Calculated properties

| Crystal | Space group | Method | Volume [Å³/atom] |
|---|---|---|---|
| La<sub>6</sub>Pd<sub>13</sub>Zn<sub>4</sub> | Im-3m | r²SCAN | 19.9 |